GaAl$_4$P$_5$ (I$\bar{4}$m2), (001) in-plane biaxial strain of +1%, no out-of-plane cell relaxation; DFT-HSE06; calculated E$_{gap}$: 2.30 eV
SrMgSeTe (R3m); PBE0@PBE; calculated E$_{gap}$: 3.19 eV
YbMg$_2$SbBi (P3m1); DFT-HSE06 (remark: 4f levels left out); calculated E$_{gap}$: 1.20 eV
cesium hexafluorosilicate (Fm$\bar{3}$m), -2% strain applied along the [111] axis; DFT-HSE06; calculated E$_{gap}$: 9.45 eV
YAl4BN6 (P3m1); DFT (LDA); calculated E$_{gap}$: 2.61 eV
silica (I4$_1$/amd); PBE0; calculated E$_{gap}$: 8.91 eV [lab value: SiO2 (phase not stated): band gap = 9.0 eV (indirect)]
Sr2PdHgO4 (P4/mmm); DFT-PBE; calculated E$_{gap}$: 0.00 eV
TaPtSe4 (C2/c), +1.5% uniaxial strain along [010]; optB88-vdW; calculated E$_{gap}$: 0.00 eV
Zr$_4$Co$_7$Ge$_6$ (Im$\bar{3}$m), (111) in-plane biaxial strain of +3.6%, no out-of-plane cell relaxation; DFT-PBE; calculated E$_{gap}$: 0.00 eV
InAl$_3$O$_6$ (R3), (10$\bar{1}$0) in-plane biaxial strain of +1.5%, no out-of-plane cell relaxation; PBE0@PBE; calculated E$_{gap}$: 5.68 eV
Sb$_2$TiScO$_6$ (I4/m), pressurized to 12 GPa; DFT (LDA); calculated E$_{gap}$: 0.00 eV
W$_2$MoSi$_6$ (C222), (010) in-plane biaxial strain of -3%, no out-of-plane cell relaxation; HSE03 (remark: doubtful: so small a gap may close between the k-points); calculated E$_{gap}$: 0.03 eV
Ge$_3$Si (P3m1); DFT-HSE06; calculated E$_{gap}$: 0.75 eV
CuAu-ordered GaAlN$_2$ (P$\bar{4}$m2); DFT-r2SCAN; calculated E$_{gap}$: 3.36 eV
SnGe$_6$SeTe$_6$ (Cm); DFT-PBEsol; calculated E$_{gap}$: 0.42 eV
Pb$_2$ZrSnO$_6$ (Amm2), -2.25% biaxial strain parallel to (100); DFT-r2SCAN; calculated E$_{gap}$: 2.72 eV
Rb2RuF6 (P-3m1); DFT-HSE06 (remark: doubtful: the run may have ended in a false, metastable or unconverged electronic or spin state); calculated E$_{gap}$: 0.00 eV
Zn8S2Se3Te3 (Pm); PBE0@PBE; calculated E$_{gap}$: 2.04 eV
Zn$_2$SeTe (P3m1); MS2; calculated E$_{gap}$: 0.72 eV [lab value: ZnSe0.5Te0.5 (alloy, F-43m): band gap = 2.3 eV]
Hf$_2$ZrTiO$_8$ (R3m), pressurized to 6 GPa; DFT-r2SCAN; calculated E$_{gap}$: 2.38 eV
Ba$_2$TiSnO$_6$ (P4/mmm); HSEsol; calculated E$_{gap}$: 3.87 eV
NbMo (Cmmm), (001) in-plane biaxial strain of -3%, no out-of-plane cell relaxation; DFT (LDA); calculated E$_{gap}$: 0.00 eV
InGaAlN$_3$ (P3m1), -0.75% biaxial strain parallel to (11$\bar{2}$0); HSE06@PBE; calculated E$_{gap}$: 2.37 eV
cadmium silicon arsenide (R3m), +2.4% biaxial strain parallel to (0001); DFT-PBEsol; calculated E$_{gap}$: 0.00 eV [lab value: unstrained CdSiAs2 (I-42d): band gap = 1.6 eV]